Simulation summary

- Al₄AsAu₃BaSr (Pmm2, #25), 1 + 1 superlattice: PET-OMat-S (machine-learned potential) heat of formation -0.61 eV per atom
- rock-salt InP (Fm-3m, #225): SOGGA heat of formation -0.02 eV per atom; vs measured: InP (F-43m): formation enthalpy = -88.7 kJ/mol, or -0.46 eV/atom (298 K)